DFT results

| formula | system | functional | remark | band position (harmonic approximation) [cm⁻¹] |
|---|---|---|---|---|
| Si(001)-2×1 with all other surface sites capped by H | band of the Si-H stretch of SiH bonded to Cl and two Si (one mode per cell) at the reacting site before the step Cl* + H* → HCl(g) (with one atom from each of two neighbouring top atoms that aren't dimerised (SiH-Cl and GeH-H); each site atom also has an outer H), 2.4 nm² per periodic cell | DFT-PBEsol | - | 2056 |
| amorphous SiO2 with 4.1 OH/nm² | band of the bend of OH bonded to Si (mixed with the Si-O stretch of OH bonded to Si; the higher in wavenumber of 2 such; one mode per cell) at the reacting site before the step O-H* + O-HfCl3* → (O)2HfCl2* + HCl (earlier: HfCl4 binds at O-H and loses Cl as HCl), 1.5 nm² per periodic cell | r2SCAN+rVV10 | such values missed their lab check in r2SCAN+rVV10; one small patch, and a learned potential made the glass | 929 |